According to r2SCAN meta-GGA, a •C≡C3 dangling-bond defect centered on a top-layer Si site near the SiO2/4H-SiC{0001} interface (model 4) (0.9 Å into the 4H-SiC from interface 1, the Si face, (0001), of 4H-SiC against SiO2, total charge 0, reaction: C-H + H2O → C-OH + H2) (remark: one path at one site in one model; not checked against measurements) has a relative energy of the initial configuration (zero: neutral passivated defect alone + gaseous H2O) of 0.02 eV and an E_TS − [E(neutral passivated site) + E(H2O, gas)] of 4.70 eV.
According to RPBE, Si dangling bond back-bonded to one Ge, one O and one Si near the interface of HfO2/SiO2 on Si0.75Ge0.25(001) pseudomorphically strained to Si (0.6 Å into the Si0.75Ge0.25 from interface 1, the upper (001) face of Si0.75Ge0.25 against SiO2, total charge 0, reaction: Si-H + H2O → Si-OH + H2) (remark: one path at one site in one model; not checked against measurements) has a relative energy of the initial configuration (zero: neutral passivated defect alone + gaseous H2O) of -0.98 eV and an E_TS − [E(neutral passivated site) + E(H2O, gas)] of 2.25 eV.
At the r2SCAN meta-GGA level, an undercoordinated Si atom with three Si neighbours near the interface of a HfO2/SiO2 stack on Si(001) (0.6 Å into the Si from interface 4, the lower (001) face of Si against SiO2, total charge 0, reaction: Si-F + H2O → Si-OH + HF) (remark: one path at one site in one model; not checked against measurements) shows a relative energy of the initial configuration (zero: neutral passivated defect alone + gaseous H2O) of 0.21 eV, an E_TS − [E(neutral passivated site) + E(H2O, gas)] of 1.54 eV and a final-state energy relative to the isolated neutral passivated site and gas-phase H2O of 0.53 eV.
At the r²SCAN+rVV10 level, a dangling bond of O3≡Si• type near the SiO2/Si0.75Ge0.25(001) interface (Si0.75Ge0.25 strained to Si) (3.6 Å into the amorphous SiO2 from interface 2, total charge 0, reaction: Si-Cl + H2O → Si-OH + HCl) (remark: one path at one site in one model; the reactants have a lower arrangement; not checked against measurements) shows a relative energy of the initial configuration (zero: neutral passivated defect alone + gaseous H2O) of -0.35 eV.
According to HSE06 hybrid DFT, a Si dangling bond (backed by two N and one O) near the interface of Si4O5N2 on Si(001) (1.9 Å into the amorphous Si4O5N2 from interface 1, total charge 0, reaction: Si-H + H2O → Si-OH + H2) (remark: one path at one site in one model; not checked against measurements) has a relative energy of the initial configuration (zero: neutral passivated defect alone + gaseous H2O) of -0.22 eV, an E_TS − [E(neutral passivated site) + E(H2O, gas)] of 1.69 eV and a final-state energy relative to the isolated neutral passivated site and gas-phase H2O of -0.73 eV.
At the r²SCAN+rVV10 level, an As dangling bond with one As, one Ga and one In back-bond near the Al2O3/As-terminated In0.5Ga0.5As(001) interface (1.3 Å into the In0.5Ga0.5As from interface 1, the upper As-terminated (001) face of In0.5Ga0.5As against Al2O3, total charge 0, reaction: As-H + H2O → As-OH + H2) (remark: one path at one site in one model; an end point may not be fully relaxed; not checked against measurements) shows a relative energy of the initial configuration (zero: neutral passivated defect alone + gaseous H2O) of -0.62 eV.
According to HSE06 hybrid DFT, a Si dangling bond (backed by three Si, a centre of the Pb family) near the interface of SiO2 on Si(001) (model 2) (1.2 Å into the Si from interface 2, total charge 0, reaction: Si-H + H2O → Si-OH + H2) (remark: one path at one site in one model; not checked against measurements) has a relative energy of the initial configuration (zero: neutral passivated defect alone + gaseous H2O) of 0.54 eV and a final-state energy relative to the isolated neutral passivated site and gas-phase H2O of 0.32 eV.
According to RPBE, Si dangling bond back-bonded to two N and one O near the Si2N2O/Si(001) interface (3.4 Å into the amorphous Si2N2O from interface 2, total charge 0, reaction: Si-F + H2O → Si-OH + HF) (remark: one path at one site in one model; not checked against measurements) has a relative energy of the initial configuration (zero: neutral passivated defect alone + gaseous H2O) of 1.09 eV.